According to LAK on r2SCAN geometries, an O atom (bonded to 1 In and 2 Ga at 1.84 to 2.17 Å) in amorphous indium gallium zinc oxide with an atomic ratio of In:Ga:Zn = 1:3:2 (quenched sample no. 7, free of defects) (remark: such values missed their lab check; a learned potential made the glass) has a ¹⁷O QCC (C_Q) of 4.86 MHz. At the HSE06 on r2SCAN geometries level, an O atom (bonded to 2 In and 2 Zn; to 2 In and 3 Zn without the defect; 2.72 Å from the defect) at an O vacancy holding one H (charge -1; as H on metal; the missing O was bonded to 3 In and 1 Zn; nearest metals In at 1.9 Å, Zn at 2.3 Å, In at 2.3 Å, In at 2.5 Å and In at 3.7 Å) in amorphous indium gallium zinc oxide with an atomic ratio of In:Ga:Zn = 5:1:3 (remark: such values missed their lab check; a learned potential made the glass; it may ionize in a larger cell; metals trap two of the electrons, and in HSE06 such forms are almost never as stable as charge +1) shows a ¹⁷O QCC (C_Q) of 1.66 MHz. At the r2SCAN with semicore states level, an O atom (bonded to 4 In at 2.14 to 2.31 Å) in a-InGaZnO₄ (low density, 5.24 g/cc) (quenched sample no. 6, free of defects) (remark: such values missed their lab check; a learned potential made the glass) shows a ¹⁷O QCC (C_Q) of 3.08 MHz. At the HSE06 on r2SCAN geometries level, an O atom (bonded to 1 Ga and 2 Zn; 3.23 Å from the defect) at an O vacancy holding one H (charge +1; as H on metal; the missing O was bonded to 1 In, 1 Ga and 1 Zn; nearest metals Ga at 1.9 Å, Zn at 2.3 Å, In at 2.6 Å, Zn at 3.0 Å and In at 3.5 Å) in amorphous indium gallium zinc oxide with an atomic ratio of In:Ga:Zn = 4:2:3 (remark: such values missed their lab check; a learned potential made the glass) shows a ¹⁷O QCC (C_Q) of 4.58 MHz. According to LAK on r2SCAN geometries, an O atom (bonded to 3 Ga; 3.64 Å from the defect) at interstitial H (charge -1; as a hydroxyl; nearest metals Ga at 2.4 Å, Ga at 2.7 Å, Ga at 2.8 Å, Ga at 2.9 Å and Ga at 3.1 Å) in amorphous Ga₂O₃ (a-Ga₂O₃) (remark: such values missed their lab check; a learned potential made the glass; metals trap two of the electrons, and in HSE06 such forms are almost never as stable as charge +1) has a ¹⁷O QCC (C_Q) of 5.85 MHz. At the LAK on r2SCAN geometries level, an O atom (bonded to 2 Ga and 2 Zn at 1.87 to 2.15 Å) in amorphous In-Ga-Zn oxide (In:Ga:Zn = 1:3:6) (defect-free, quenched sample 2) (remark: such values missed their lab check; a learned potential made the glass) shows a ¹⁷O QCC (C_Q) of -2.36 MHz. According to r2SCAN with semicore states, an O atom (bonded to 4 In at 2.06 to 2.32 Å) in amorphous In₂O₃ (a-In₂O₃) (quenched sample no. 3, free of defects) (remark: such values missed their lab check; a learned potential made the glass) has a ¹⁷O QCC (C_Q) of -1.46 MHz. At the LAK on r2SCAN geometries level, an O atom (bonded to 2 In and 2 Zn; 3.39 Å from the defect) at an O vacancy holding one H (charge +1; as H on metal; the missing O was bonded to 2 In and 2 Zn; nearest metals Zn at 2.0 Å, Zn at 2.1 Å, In at 2.1 Å, In at 2.4 Å and Zn at 3.4 Å) in amorphous In-Zn-O with In:Zn = 1:2 (remark: such values missed their lab check; a learned potential made the glass) shows a ¹⁷O QCC (C_Q) of -3.43 MHz. At the HSE06 on r2SCAN geometries level, an O atom (bonded to 1 In and 3 Zn at 1.90 to 2.25 Å) in amorphous indium gallium zinc oxide with an atomic ratio of In:Ga:Zn = 5:1:6 (quenched sample no. 2, free of defects) (remark: such values missed their lab check; a learned potential made the glass) shows a ¹⁷O QCC (C_Q) of -1.45 MHz. At the LAK on r2SCAN geometries level, an O atom (bonded to 4 Zn at 1.93 to 2.03 Å) in amorphous indium gallium zinc oxide with an atomic ratio of In:Ga:Zn = 1:1:4 (quenched sample no. 2, free of defects) (remark: such values missed their lab check; a learned potential made the glass) shows a ¹⁷O QCC (C_Q) of 2.28 MHz. At the HSE06 on r2SCAN geometries level, an O atom (neighbours Zn at 2.05 Å (which has 4 O), In at 2.18 Å (6 O), In at 2.21 Å (5 O), In at 2.29 Å (5 O); 2.87 Å from the defect) at an O vacancy holding one H (charge +1; as H on metal; the missing O was bonded to 1 In, 1 Ga and 2 Zn; nearest metals Zn at 1.9 Å, Ga at 1.9 Å, In at 2.2 Å, Zn at 2.4 Å and In at 3.4 Å) in amorphous indium gallium zinc oxide with an atomic ratio of In:Ga:Zn = 1:1:2 (remark: such values missed their lab check; a learned potential made the glass) shows a ¹⁷O QCC (C_Q) of -2.66 MHz and an asymmetry parameter η of the electric field gradient tensor of 0.84. At the HSE06 on r2SCAN geometries level, an O atom (bonded to 3 In and 1 Zn; 3.12 Å from the defect) at an O vacancy holding one H (charge -1; as H on metal; the missing O was bonded to 3 In and 1 Zn; nearest metals Zn at 1.9 Å, In at 2.2 Å, In at 2.2 Å, In at 2.8 Å and Zn at 3.5 Å) in amorphous In-Ga-Zn oxide (In:Ga:Zn = 2:1:1) (remark: such values missed their lab check; a learned potential made the glass; it may ionize in a larger cell; metals trap two of the electrons, and in HSE06 such forms are almost never as stable as charge +1) shows a ¹⁷O QCC (C_Q) of 2.00 MHz. At the LAK on r2SCAN geometries level, an O atom (bonded to 4 In; 3.05 Å from the defect) (the higher in coupling of 2 such) at an O vacancy holding two H (charge +2; as one H on metal and a hydroxyl; the missing O was bonded to 3 In; nearest metals In at 1.8 Å, In at 2.2 Å, In at 2.3 Å, In at 3.7 Å and In at 3.7 Å) in amorphous In-Ga-O with In:Ga = 3:1 (remark: such values missed their lab check; a learned potential made the glass) shows a ¹⁷O QCC (C_Q) of 2.44 MHz. At the r2SCAN with semicore states level, an O atom (bonded to 1 Ga and 2 Zn at 1.79 to 2.05 Å) in amorphous indium gallium zinc oxide with an atomic ratio of In:Ga:Zn = 3:1:2 (quenched sample no. 4, free of defects) (remark: such values missed their lab check; a learned potential made the glass) shows a ¹⁷O QCC (C_Q) of -2.23 MHz. At the r2SCAN with semicore states level, an O atom (bonded to 1 In, 1 Ga and 1 Zn at 1.86 to 2.15 Å) in amorphous indium gallium zinc oxide with an atomic ratio of In:Ga:Zn = 2:2:1 (quenched sample no. 5, free of defects) (remark: such values missed their lab check; a learned potential made the glass) shows a ¹⁷O QCC (C_Q) of 5.98 MHz. At the r2SCAN meta-GGA level, an O atom (bonded to 2 Ga; 3.78 Å from the defect) at an O vacancy (charge 0; the missing O was bonded to 2 In, 1 Ga and 1 Zn; nearest metals Zn at 1.7 Å, Ga at 1.7 Å, In at 2.6 Å, In at 3.0 Å and In at 3.7 Å) in amorphous indium gallium zinc oxide with an atomic ratio of In:Ga:Zn = 3:2:1 (remark: such values missed their lab check; a learned potential made the glass) shows a ¹⁷O QCC (C_Q) of 5.09 MHz and an asymmetry parameter η of the electric field gradient tensor of 0.17. At the r2SCAN with semicore states level, an O atom (bonded to 3 Ga at 1.84 to 1.98 Å) (the 4th highest in coupling of 4 such) in amorphous In-Ga-O with In:Ga = 1:5 (quenched sample no. 1, free of defects) (remark: such values missed their lab check; a learned potential made the glass) shows a ¹⁷O QCC (C_Q) of 5.38 MHz. According to HSE06 on r2SCAN geometries, an O atom (bonded to 3 In and 1 Zn; 2.76 Å from the defect) at an O vacancy holding two H (charge +2; as one H on metal and a hydroxyl; the missing O was bonded to 4 In; nearest metals In at 2.0 Å, In at 2.1 Å, In at 2.4 Å, In at 2.6 Å and In at 3.5 Å) in amorphous In-Zn oxide (In:Zn = 1:1) (remark: such values missed their lab check; a learned potential made the glass) has a ¹⁷O QCC (C_Q) of 1.87 MHz. According to r2SCAN meta-GGA, an O atom (bonded to 2 In and 1 Zn; 2.92 Å from the defect) at interstitial H (charge -1; as a hydroxyl; nearest metals In at 2.5 Å, In at 2.8 Å, In at 2.8 Å, In at 3.1 Å and In at 3.4 Å) in amorphous In-Zn-O with In:Zn = 2:1 (remark: such values missed their lab check; a learned potential made the glass; metals trap two of the electrons, and in HSE06 such forms are almost never as stable as charge +1; includes a lasting rearrangement of the glass) has a ¹⁷O QCC (C_Q) of 5.05 MHz and an asymmetry parameter η of the electric field gradient tensor of 0.47. At the r2SCAN meta-GGA level, an O atom (bonded to 2 In and 2 Zn; 3.42 Å from the defect) at an O vacancy holding one H (charge +1; as H on metal; the missing O was bonded to 3 In and 1 Ga; nearest metals In at 1.9 Å, In at 2.5 Å, In at 2.6 Å, Ga at 2.7 Å and Zn at 3.0 Å) in amorphous indium gallium zinc oxide with an atomic ratio of In:Ga:Zn = 1:2:1 (remark: such values missed their lab check; a learned potential made the glass; includes a lasting rearrangement of the glass) shows a ¹⁷O QCC (C_Q) of -1.57 MHz and an asymmetry parameter η of the electric field gradient tensor of 0.63. At the r2SCAN meta-GGA level, an O atom (bonded to 2 In and 1 Ga; 2.96 Å from the defect) at interstitial H (charge +1; as a hydroxyl; nearest metals In at 2.6 Å, In at 2.6 Å, Ga at 2.7 Å, In at 3.1 Å and Zn at 3.2 Å) in amorphous indium gallium zinc oxide with an atomic ratio of In:Ga:Zn = 10:1:1 (remark: such values missed their lab check; a learned potential made the glass) shows a ¹⁷O QCC (C_Q) of 5.18 MHz and an asymmetry parameter η of the electric field gradient tensor of 0.44. At the LAK on r2SCAN geometries level, an O atom (bonded to 3 Ga; 3.40 Å from the defect) at interstitial H (charge -1; as H on metal; nearest metals Ga at 1.5 Å, Ga at 2.0 Å, Ga at 3.2 Å, Zn at 3.3 Å and Ga at 3.6 Å) in amorphous Ga-Zn-O with Ga:Zn = 5:1 (remark: such values missed their lab check; a learned potential made the glass; usually not the lowest form at this charge; includes a lasting rearrangement of the glass) shows a ¹⁷O QCC (C_Q) of 3.65 MHz. According to HSE06 on r2SCAN geometries, an O atom (bonded to 1 In and 2 Ga; 3.19 Å from the defect) at an O vacancy holding one H (charge -1; as H on metal; the missing O was bonded to 2 In and 1 Ga; nearest metals Ga at 1.7 Å, In at 2.3 Å, In at 2.4 Å, Ga at 3.1 Å and In at 3.2 Å) in amorphous In-Ga-O with In:Ga = 1:1 (remark: such values missed their lab check; a learned potential made the glass; metals trap two of the electrons, and in HSE06 such forms are almost never as stable as charge +1) has a ¹⁷O QCC (C_Q) of 4.51 MHz. At the HSE06 on r2SCAN geometries level, an O atom (bonded to 1 In and 3 Ga; to 1 In and 2 Ga without the defect; 3.31 Å from the defect) at interstitial H (charge -1; as H on metal; nearest metals Ga at 1.6 Å, Ga at 2.9 Å, Ga at 3.1 Å, In at 3.2 Å and In at 3.2 Å) in amorphous indium gallium zinc oxide with an atomic ratio of In:Ga:Zn = 1:4:1 (remark: such values missed their lab check; a learned potential made the glass; usually not the lowest form at this charge; includes a lasting rearrangement of the glass) shows a ¹⁷O QCC (C_Q) of 2.88 MHz. At the LAK on r2SCAN geometries level, an O atom (bonded to 3 In; 3.25 Å from the defect) at an O vacancy (charge +2; the missing O was bonded to 1 In, 1 Ga and 2 Zn; nearest metals In at 2.3 Å, Zn at 2.4 Å, Zn at 2.5 Å, Ga at 3.1 Å and Zn at 3.2 Å) in amorphous In-Ga-Zn oxide (In:Ga:Zn = 4:1:1) (remark: such values missed their lab check; a learned potential made the glass; includes a lasting rearrangement of the glass) shows a ¹⁷O QCC (C_Q) of 5.32 MHz. According to r2SCAN with semicore states, an O atom (bonded to 1 Ga and 3 Zn at 1.86 to 2.23 Å) in amorphous Ga-Zn-O with Ga:Zn = 1:5 (quenched sample no. 2, free of defects) (remark: such values missed their lab check; a learned potential made the glass) has a ¹⁷O QCC (C_Q) of -1.48 MHz. At the HSE06 on r2SCAN geometries level, an O atom (bonded to 2 In and 1 Zn; to 2 In and 2 Zn without the defect; 1.91 Å from the defect) at an O vacancy holding two H (charge +2; as one H on metal and a hydroxyl; the missing O was bonded to 3 In; nearest metals In at 2.1 Å, In at 2.2 Å, In at 2.9 Å, Zn at 3.5 Å and In at 3.6 Å) in amorphous In-Zn-O with In:Zn = 1:5 (remark: such values missed their lab check; a learned potential made the glass) shows a ¹⁷O QCC (C_Q) of -5.74 MHz. At the HSE06 on r2SCAN geometries level, an O atom (bonded to 3 Ga; 3.64 Å from the defect) at interstitial H (charge +1; as a hydroxyl; nearest metals Ga at 2.4 Å, In at 2.4 Å, Zn at 2.5 Å, Ga at 2.6 Å and Ga at 2.9 Å) in amorphous indium gallium zinc oxide with an atomic ratio of In:Ga:Zn = 2:3:1 (remark: such values missed their lab check; a learned potential made the glass) shows a ¹⁷O QCC (C_Q) of 4.78 MHz. According to HSE06 on r2SCAN geometries, an O atom (bonded to 1 In and 3 Zn; 2.74 Å from the defect) at an O vacancy holding one H (charge +1; as H on metal; the missing O was bonded to 1 In and 3 Zn; nearest metals In at 1.9 Å, Zn at 2.0 Å, Zn at 2.0 Å, Zn at 2.3 Å and Zn at 3.4 Å) in amorphous In-Zn-O with In:Zn = 1:3 (remark: such values missed their lab check; a learned potential made the glass; includes a lasting rearrangement of the glass) has a ¹⁷O QCC (C_Q) of -2.60 MHz. According to r2SCAN meta-GGA, an O atom (bonded to 1 In and 2 Zn at 1.87 to 2.07 Å) in amorphous In-Zn-O with In:Zn = 5:1 (quenched sample no. 2, free of defects) (remark: such values missed their lab check; a learned potential made the glass) has a ¹⁷O QCC (C_Q) of 5.03 MHz and an asymmetry parameter η of the electric field gradient tensor of 0.06.